Simulation summary

SrCu2Sb2 (P4/nmm) was studied in PET-OMAD-S (machine-learned potential), where its formation energy from the elements equals -0.45 eV atom⁻¹.
The (100) face of Sr$_2$ZrTiO$_6$ (I4/m) (8.5 Å thick) was studied in r2SCAN, where its E$_{vac}$ − E$_{CBM}$ equals 2.90 eV.
Within rVV10, VTaNbC$_3$ (P3m1) is found to have a density of states N(E) averaged over approximately E$_F$ ± 0.4 eV of 0.449 states/eV per atom.
When SiO2 (amorphous) is measured, the ionisation energy is 9.4 eV. Within PBEsol, the (110) face of silicon(IV) oxide (SiO$_2$) (I$\bar{4}$) (18.8 Å thick) is found to have a VBM depth below vacuum of 8.13 eV.